{"formula": "bare (100) face of W", "case": "one impact of a neutral 15 eV He atom, incident along the normal, on a line that passes 0.35 Å from W 1.5 Å below the top and 1.87 Å from W 3.1 Å below the top, slab at 0 K, depths below the host's highest atom, negative above it", "xc": "r²SCAN molecular dynamics", "remark": "one trajectory, not a mean", "E_kin of the slab at 0.5 fs [eV]": 0.00, "E_kin of the slab at 2.9 fs [eV]": 0.00, "E_kin of the slab at 5.4 fs [eV]": 0.00, "E_kin of the slab at 7.9 fs [eV]": 0.00, "E_kin of the slab at 10.6 fs [eV]": 0.01, "E_kin of the slab at 14.2 fs [eV]": 0.22}